revPBE run on 1T-nickel ditelluride finished: lattice constant a = 3.914 Å, lattice constant c = 5.444 Å; vs expt.: a = 3.869, c = 5.308 Å (melonite, cadmium iodide type)
HSEsol run on hexagonal gallium nitride finished: lattice constant a = 3.161 Å, lattice constant c = 5.142 Å; vs expt.: a = 3.189, c = 5.186 Å (wurtzite, single crystal, 5e+19 carriers per cm³, 298 K, platelets grown at high pressure, high free-electron concentration, X-ray diffraction)